Calculated properties

hydroxylated monoclinic HfO2(-111), with 2.3 terminal OH and 2.3 bridging OH per nm², after replacing 0.8 OH per nm² by Br, reaction OH(surface) + 1/2 Br2(g) → Br(surface) + 1/2 O2(g) + 1/2 H2(g), 1.31 nm² cell by r2SCAN+rVV10 (remark: not checked against measurements) -> mean ΔE$_{rxn}$ from zero up to this coverage 1.29 eV
the reaction Al(N(CH3)2)* → Al* + N(CH3)2* on Al/Sc-terminated Al3Sc(111) by harmonic transition-state theory on r2SCAN+rVV10//rev-vdW-DF2 (remark: the same calculation in rev-vdW-DF2 missed its lab check on barriers) -> 200 °C forward rate constant, log10(k/s⁻¹) 5.1, 300 °C forward rate constant, log10(k/s⁻¹) 6.4, 400 °C forward rate constant, log10(k/s⁻¹) 7.3, base-10 logarithm of the per-site reverse rate constant in s⁻¹ at 300 °C and unit coverages 8.1
gas-phase dissociative electron attachment e⁻ + Rh(NMe2)2 → Rh(NMe2) + NMe2⁻ by PBE0-D3(BJ)//ωB97X-D3(BJ) (remark: not checked against measurements) -> minimum energy thermochemically required for the reaction at 0 K 2.20 eV
β-Si$_{3}$N$_{4}$(0001) with mixed OH/NH termination (6.0 and 6.0 groups per nm², respectively), reaction O-H* + Ru(cymene)(chd) → O-Ru(cymene)(chd·H)* (Ru(cymene)(chd) = (1,3-cyclohexadiene)(p-cymene)ruthenium), 1.50 nm² surface unit cell by r2SCAN+rVV10 (remark: the slab has a lower form) -> q$_{Bader}$ of the reacting O atom at the transition state -1.57 e, q$_{Bader}$ of the reacting H atom at the transition state 0.13 e, q$_{Bader}$ of the reacting Ru atom at the transition state 0.82 e, q$_{Bader}$ of the reacting C atom at the transition state -0.09 e
antipolar orthorhombic (Pbca) HfO2 with Se on 6.25% of the anion sites, Hf$_{32}$O$_{60}$Se$_{4}$ supercell, zero stress by r2SCAN+rVV10 -> average Bader charge per Hf atom 2.68 e, average Bader charge per O atom -1.36 e, average Bader charge per Se atom -1.04 e
α-Al2O3 (space group R-3c), interstitial Rh, charge +3, atom: Al with 6 O at 1.86 to 1.91 Å, 1 Rh at 2.25 Å and 1 Al at 2.30 Å, part of the defect by HSE06 ΔSCF on r2SCAN geometries (remark: such values missed their lab check, which had only other elements) -> Al 2p XPS chemical shift relative to the defect-free host 1.58 eV
wz-AlN with a cation-site Gd concentration of 16.7%, (0001) film, +1% epitaxial strain, one Al$_{40}$Gd$_{8}$N$_{48}$ SQS supercell, single-domain state by r2SCAN+rVV10 (remark: not checked against measurements) -> piezoelectric tensor component e$_{33}$ 1.77 C m⁻², piezoelectric tensor component e$_{31}$ -0.64 C m⁻², piezoelectric tensor component e$_{15}$ -0.34 C m⁻², e$_{31}$,eff of a substrate-clamped thin film -1.34 C m⁻²
the gas-phase reaction W(CO)5(py) → W(CO)4(py) + CO, py: pyridine by PBE0-D3(BJ) -> reactant W-C distance to the leaving group 2.036 angstrom, Σ(Wiberg-Mayer bond orders) to the leaving ligand 0.86, relaxed force constant of the bond that breaks 244 N/m, total Bader charge of the departing ligand in the reactant complex -0.31 e, D$_{e}$ (frozen fragment geometries) 222 kJ mol⁻¹